According to evGW0@r2SCAN, ordered Ge0.5Si2.5N4 (space group F-43m) (at 2 GPa) has a calculated VBM–CBM gap of 5.18 eV.
According to DFT-r2SCAN, CsRbZn2I6 (space group Cm) has a highest zone-center phonon frequency of the computed cell of 195.5 1/cm and an alloy formation enthalpy from the Cmc21 parent compounds CsZnI3 and RbZnI3 of 0.172 meV atom⁻¹.